Simulation summary

Within RPBE on r2SCAN+rVV10 geometries, a zero-bias junction of FE Hf0.5Zr0.5O2(001) (Pca2_1) with Ti-terminated TiN(111) on both sides (8 cation planes thick, ordered alloy, rock-salt TiN strained to fit the film, abrupt single-domain model, polarization counted from cubic fluorite, with 1 O added for each outermost cation at its top interface, polarized toward the top interface) (remark: not checked against measurements; a band edge is near the Fermi level in r2SCAN+rVV10, so carriers may spill into the film; the reference film became distorted at an interface) is found to have a change in conduction band offset at the top electrode relative to the stoichiometric interface of -0.20 eV.

the HCl + Ti(OH)3(OTiF3) reaction yielding TiF3Cl + Ti(OH)4 in water (in pure water, 1 M undissociated molecules, continuum solvation only) was studied in r2SCAN-D4/SMD//B3LYP-D4 (remark: checked against only a few measurements), where its ΔG_rxn at 25 °C equals 10.8 kJ/mol.

the surface reaction CH3CHC(O)CHCHCHCH* + O* ⟶ CH3CHC(O)CHCHCHC* + OH* on the Rh(111) slab was studied in RPBE//rev-vdW-DF2, where its barrier height from the separately adsorbed reactants equals 1.32 eV.

Within DFT-HSE06, Pu2C3-type lanthanum sesquicarbide (crystal structure from r2SCAN) is found to have a v_F (Fermi-surface average) of 2.12 ×10⁵ m/s.

Within DFT-HSE06, a substitutional germanium impurity at the yttrium site (Ge_Y) in cubic yttrium oxide (space group Ia-3, cubic) (most stable geometry for each charge state) (remark: its two charges lie on unlike sites or axes; not checked against measurements) is found to have a CTL (+1/-1) referenced to the valence band edge, cell volume changed hydrostatically by -1.5% of 3.811 eV, a CTL (+1/-1) referenced to the valence band edge, cell volume changed hydrostatically by +1.5% of 3.591 eV, a charge transition level ε(+1/-1) relative to the VBM at -2% biaxial strain in the (001) plane, most favorable defect orientation of 3.810 eV, a charge transition level ε(+1/-1) relative to the VBM at +2% biaxial strain in the (001) plane, most favorable defect orientation of 3.507 eV, a defect level E(+1/-1) − E_v in the most stable orientation, uniaxially stressed along [110] to -1% strain of 3.716 eV and a defect level E(+1/-1) − E_v in the most stable orientation, uniaxially stressed along [110] to +1% strain of 3.674 eV.

the gas-phase reaction MoO2Br2 + NH3 → MoO2Br(NH2) + HBr was studied in r2SCAN-D4//PBE0-D3(BJ) (remark: not checked against measurements; the barrier from the reactants' complex may be much higher), where its enthalpy of activation, ΔH‡, at T = 298 K for a single step, with separated reactants as the zero of enthalpy equals 63.1 kJ/mol.

Within PBEsol ΔSCF on r2SCAN geometries, the magnesium-hafnium pair (Mg_Zn–Hf_In) in IGZO (space group P2/m, monoclinic) (Ga and Zn ordered in rows, charge +1, on the In site with 6 O at 2.17 to 2.23 Å, atom: Hf with 7 O at 2.07 to 2.33 Å, part of the defect) (remark: such values missed their lab check, which had only other elements; the frozen core may make Hf's shifts 10 to 20% too large) is found to have a Hf 4f XPS chemical shift vs. Hf on the Ga site (q = +1) of 0.36 eV.

Within B3LYP-D4/C-PCM with no outer waters, aqueous [VF5(H2O)]²⁻ (octahedral, triplet) is found to have a length of the shortest V–F bond of 1.930 Å, a maximum V–F bond length of 1.971 Å and a length of the V–O(aqua) bond of 2.207 Å.

cyclic C(CH2CH3)(O)CCCCH adsorbed on the Ru(10-15) surface was studied in r2SCAN+rVV10//rev-vdW-DF2 (remark: the same calculation in rev-vdW-DF2 missed its lab check), where its formation energy w.r.t. CH4(g) + H2O(g) + H2(g) equals 7.33 eV.

A substitutional gallium impurity at the silicon site (Ga_Si) in beta-silicon nitride (total magnetization (μB): 1 for q = 0, 0 for q = -1) was studied in DFT-r2SCAN (remark: from an extrapolated curve; such barriers missed their lab check, and real ones can be far lower), where its E_b,p (classical, CC diagram, q = -1 before capture) equals 0.03 eV and its non-radiative hole-capture barrier by Marcus theory, starting from charge state -1 equals 0.04 eV.

Within r2SCAN+rVV10, Co(CO)3(NO)/CoSi2(111), clean surface, Si-Co-Si trilayer termination (coverage 0.91 per nm², reacted: split into CoC2NO3 (on Co and Si) and CO (on Co), 1 Co-C bond opened) (remark: not checked against measurements; other products may be lower) is found to have an energy change on reactive adsorption of the gas-phase molecule (negative if exothermic) of -2.40 eV.

the reaction 6 Al(N(CH3)2)3(g) + 1/2 [ScI3]2(g) → Al3Sc(s) + 3 AlI(g) + 18 CH3NCH2(g) + 9 H2(g) was studied in ωB97M-V with measured sublimation enthalpies and rev-vdW-DF2's formation energy of the solid (remark: this method missed its lab check), where its change in enthalpy on reaction, ΔH, at 298 K equals 29.65 eV.

Within r2SCAN+rVV10 on rev-vdW-DF2 geometries, an ordered monolayer of the carboxylic acid C13H10O2 (R-COOH → RCOO* + H*, R = biphenyl-4-yl, H* on a surface anion) on bare Cu2O(111) (4.84 molecules per nm², 3 per cell) (remark: not checked against measurements; a non-stoichiometric surface may be more stable; not every molecule is bonded to the surface; protons moved, so the layer isn't quite the equation's product; includes a rearrangement of the surface) is found to have a ΔE_rxn per molecule (vs uncoated surface + gas, negative if favourable) of -2.07 eV.

Within detailed balance with unit sticking on r2SCAN+rVV10//rev-vdW-DF2, AlBr adsorbed on Al-terminated Al3Ti(110) (remark: the same calculation in rev-vdW-DF2 missed its lab check on binding energies) is found to have a log10 k_des(200 °C) in s⁻¹ of -10.6, a log10 k_des(300 °C) in s⁻¹ of -6.0 and a log10 k_des(400 °C) in s⁻¹ of -2.8.

the elementary step NH2N* → NHN* + H* on β-Mo2N(001) (Mo/N termination) was studied in harmonic transition-state theory on optB88-vdW//rev-vdW-DF2 (remark: the same calculation in rev-vdW-DF2 missed its lab check on barriers), where its lg(k_fwd/s⁻¹) at 200 °C equals 6.3, its lg(k_fwd/s⁻¹) at 300 °C equals 7.5, its lg(k_fwd/s⁻¹) at 400 °C equals 8.3 and its lg(k_rev/s⁻¹) at 300 °C, site-normalised, unit coverages equals 0.0.

the second transition state in the aqueous cleavage of the Si-Si bond of Si(OH)3-SiH3 (a cluster model of silicon) by F⁻ (1 further explicit water, etchant at 1 mol/L, associative path; at this point: Si-Si breaks and H transfer) was studied in ωB97M-V/SMD//B3LYP-D4, where its WBI(Si–Si_leaving) equals 0.20, its partial charge on the central Si from IAO population analysis equals 1.93 e and its IAO partial charge of the leaving silicon atom equals -0.28 e.

Within ωB97M-V//ωB97X-D3(BJ), the gas-phase ion-pair formation e⁻ + HfCp(NMe2) → HfCp⁺ + NMe2⁻ + e⁻ (remark: not checked against measurements; spin-contaminated; a ground state's spin is unsure) is found to have a thermodynamic energy threshold E_thr at 0 K of 9.36 eV.

the reaction tmeda* → CH3N(CH3)CH2CHN(CH3)CH3* + H* on Ni(111) (tmeda: tetramethylethylenediamine) was studied in rev-vdW-DF2 (remark: this method missed its lab check), where its activation barrier relative to the adsorbed reactant equals 0.57 eV and its transition-state energy relative to the gas-phase reactant equals -1.01 eV.

Within DFT-HSE06, ZrO2:La (tetragonal P42/nmc, 12.5 cat.% La, compensating V_O at 3.12% of O sites, dopants sequentially filling adjacent cation planes ⊥ polar-phase c axis) (no applied stress or strain, modeled with a Zr28La4O62 cell) (remark: not checked against measurements; the tetragonal cell is distorted, and is tetragonal only on average) is found to have a mean electronic dielectric constant of 4.61.

the gas-phase reaction MoF5Cl → MoF5 + Cl was studied in a collision-limit estimate on PBE0-D3(BJ) (remark: not checked against measurements), where its upper bound on log10(k∞/s⁻¹) at 200 °C equals -4.4, its upper bound on log10(k∞/s⁻¹) at 300 °C equals -0.6 and its upper bound on log10(k∞/s⁻¹) at 400 °C equals 2.1.

Within RPBE//r2SCAN+rVV10, the reaction SiH2Cl* → SiHCl* + H* (decomposition of an adsorbed fragment; the group's H moves to a surface Si atom that is two bonds from its site, and its Si atom bonds to a surface Si atom that is bonded to its site) at two neighbouring rebonded atoms at a step's foot (Si-SiH2Cl and Si-Cl) on otherwise uncovered (2×1) Si(001) with SB steps in the rebonded configuration (A = 4.73 nm² per surface cell) (remark: not checked against measurements; a bare dimer is flat rather than buckled in some state; its electronic state is in doubt; the steps were kept buckled, though a level form with spins is lower in some methods) is found to have a reaction energy (negative = exothermic) of -0.37 eV and a reaction energy to the product, at the best site found of -0.54 eV.

Within LAK on r2SCAN geometries, an O atom (bonded to 2 In and 1 Ga; 3.18 Å from the defect) at an O vacancy (charge 0; the missing O was bonded to 2 Ga and 1 Zn; nearest metals Ga at 1.4 Å, Ga at 1.5 Å, Zn at 2.1 Å, Ga at 2.8 Å and Ga at 3.7 Å) in amorphous InGaZnO_x (In/Ga/Zn molar ratio 2/1/1) (remark: such values missed their lab check; a learned potential made the glass) is found to have a ¹⁷O QCC (C_Q) of -4.29 MHz.

CaPdSn2 (space group Cmcm, orthorhombic) (after r2SCAN structural relaxation, unit cell with a < c < b) was studied in r2SCAN + Boltzmann transport with a constant mean free path (remark: this method missed its lab check; the bands' parts of the mean Hall coefficient nearly cancel, so unequal scattering could change even its sign), where its 295 K Hall concentration (unsigned, from the mean Hall coefficient) equals 3.91 ×10²² cm⁻³ and its Hall mobility μ_H at 295 K per nanometer of mean free path equals 0.891 cm²/(V s).

Within rev-vdW-DF2//r2SCAN+rVV10, the reaction [C5H7O2]* + Ru(EtCp)2 → EtCp* + [C5H7O2]Ru(EtCp)* (Ru(EtCp)2 = bis(ethylcyclopentadienyl)ruthenium) at a full inhibitor layer of acetylacetone (enol) (bound by Hacac → C5H7O2* + ½ H2; 3.4 per nm²) on clean TiN(100) (A = 1.78 nm² per cell) (remark: not checked against measurements; a structure isn't fully relaxed; a surface atom is drawn up, over an unknown barrier; from a constrained structure, not a true saddle; its electronic state is in doubt) is found to have a TS energy relative to separated reactants of 7.56 eV and an E_TS − E_IS, with the adsorbed state as initial state (IS) of 8.09 eV.